gas-phase dissociative electron attachment e⁻ + Cu(Me-amd)2 → Cu(Me-amd)⁻ (rearranged) + Me-amd, Me-amd: N,N'-dimethylacetamidinato | r²SCAN-D4//ωB97X-D3(BJ) (remark: not checked against measurements) | thermochemical threshold energy at 0 K: 1.95 eV
hydroxylated α-cristobalite SiO$_2$(101) (single silanols, 4.9 OH/nm²), O atom (in C9H24N3O3Zr; bonded to H and O) of the adsorbed product of the step O-Zr(NEtMe)3* + O3 → O-Zr(NEtMe)2(NMeCHMe-OOOH)* (earlier: Zr(NEtMe)4 binds at O-H and loses NEtMe as HNEtMe), adsorbed at a surface density of 0.61 × 10¹⁴ per cm² | r²SCAN+rVV10 (remark: the product may have lower forms) | bond length O-H: 0.97 Å | bond length O-O: 1.43 Å | height above the adsorbate-free surface's top heavy atom: 2.9 Å
o-HfO$_2$ (Pca2$_1$), Si-on-Hf substitution next to a N-on-O substitution, charge 0, spin 1/2, on the O site with 3 Hf at a mean 2.10 Å, about C1 symmetry, nucleus: O with 1 Si at 1.73 Å and 2 Hf at 2.19 to 2.46 Å, 2.4 Å from the atom with the most spin | r²SCAN on HSE06 geometries (remark: this charge is never the stable one; the electron may be partly the host's own) | quadrupole coupling eQVzz/h of ¹⁷O: -3.85 MHz | net spin on the atom (in its Voronoi cell): 0.077 electrons
reaction MoH2(EtCp)2* → MoH2(cyclo[C(CHCH3)CHCHCHCH])(EtCp)* + H* on Mo(110) precovered with 9.1 H per nm², periodic surface cell of 1.75 square nanometres | harmonic transition-state theory on RPBE//rev-vdW-DF2 (remark: an adsorbate's ring lies on the surface, and has nearly left its metal; may be too fast, as any rise to the separated fragments isn't counted) | log10 of the forward rate constant in s⁻¹ (200 °C): 4.1 | log10 of the forward rate constant in s⁻¹ (300 °C): 5.5 | log10 of the forward rate constant in s⁻¹ (400 °C): 6.6
gas-phase abstraction reaction of B(CH$_3$)$_3$ with NH$_2$ to give B(CH$_2$)(CH$_3$)$_2$ and NH$_3$ | ωB97X-D3(BJ) | C-H distance (reacting bond in the first reactant): 1.11 Å | C-H Mayer bond order (reacting bond in the first reactant): 0.91 | Hirshfeld charge on the C at the reaction site in the first reactant: -0.22 e
amorphous phase of La$_2$Si$_2$O$_7$, reaction La-O + CH3OH → La-OCH3 + H-O of one molecule with one La-O bond, one typical site with d(La–O) = 2.74 Å, CN(attacked La) = 7 O, CN(leaving O) = 4 La, ∠La–O–La = 94°, 105° and 133° to this bond | transition-state theory on r²SCAN+rVV10 (remark: not checked against measurements; a learned potential made the glass; other bonds change too; the search is unsure in glasses with a metal; no tunnelling or back reaction) | log10 of the rate constant in s⁻¹ (once the molecule is beside the bond, 400 °C): 11.4 | log10 of the rate per bond in s⁻¹ (in equilibrium with the gas at 1 bar, 400 °C): -10.2 | log10 of the rate constant in s⁻¹ (once the molecule is beside the bond, 900 °C): 12.2 | log10 of the rate per bond in s⁻¹ (in equilibrium with the gas at 1 bar, 900 °C): -4.6
HfZrO$_4$ (Pc), missing O atom next to a Sr-on-Hf substitution, polar orthorhombic phase, Hf and Zr in alternate (001) planes, charge +1, spin 1/2, on the O site with 2 Hf and 1 Zr at a mean 2.11 Å, about C1 symmetry, nucleus: Sr with 7 O at 2.30 to 2.72 Å, part of the defect, 2.65 Å from the atom with the most spin | DD-PBE0 on HSE06 geometries (remark: this charge is never the stable one) | quadrupole coupling eQVzz/h of ⁸⁷Sr: -120 MHz | net spin on the atom (in its Voronoi cell): 0.007 electrons
InAlP$_2$ (P$\bar{4}$m2), Zr-on-In substitution | r²SCAN with HSE06 band edges + a polaron self-interaction correction (remark: less sure for a partly filled d or f shell; this method missed its lab check) | transition level above valence band (+1/0): 1.43 eV | transition level below conduction band (+1/0): 0.84 eV